DFT results

In$_5$Mg, (10-10)-oriented slab, ~10 Å thick ({11-20} of the parent hexagonal lattice), outermost In replaced by Al by GGA-PBE (remark: doubtful) -> electronic DOS in a window of about ±0.2 eV centered on the Fermi energy 0.392 states/eV per atom
C14 Laves phase CrBe$_2$, (10-10) surface plane, 3.6 Å thick film by vdW-DF-cx (remark: doubtful) -> electronic DOS in a window of about ±0.2 eV centered on the Fermi energy 0.676 states/eV per atom
D023 hafnium trialuminide, (100) surface plane, 3.9 Å thick film by r²SCAN -> electronic DOS in a window of about ±0.2 eV centered on the Fermi energy 0.492 states/eV per atom
MoW$_2$ in Fmmm, (010) surface plane, 8.9 Å thick film by GGA-PBEsol -> electronic DOS in a window of about ±0.2 eV centered on the Fermi energy 0.781 states/eV per atom
ZrTiSi2 in P21/m, (010) surface, 5.5 Å film by GGA-PBE -> electronic DOS in a window of about ±0.2 eV centered on the Fermi energy 0.540 states/eV per atom
WVSi$_4$ in Cmmm, (010) surface plane, 7.8 Å thick film by GGA-PBE -> electronic DOS in a window of about ±0.2 eV centered on the Fermi energy 0.636 states/eV per atom
fcc lithium, (110) surface plane, 6.1 Å thick film by DFT-LDA -> electronic DOS in a window of about ±0.2 eV centered on the Fermi energy 0.578 states/eV per atom
AgAu$_5$, (110)-oriented slab, slab thickness ca. 8 Å, Miller indices {210} referred to the underlying cubic lattice by r²SCAN -> electronic DOS in a window of about ±0.2 eV centered on the Fermi energy 0.287 states/eV per atom